Computed values

formula, space group, case, functional, remark, top optical phonon [cm⁻¹]
LaYAl2O6, No. 123, -0.8% uniaxial strain along [001], DFT-PBEsol, without LO-TO splitting, 779
Cd6SeTe5, No. 164, -, PET-MAD-S 1.6 (machine-learned potential), without LO-TO splitting, 132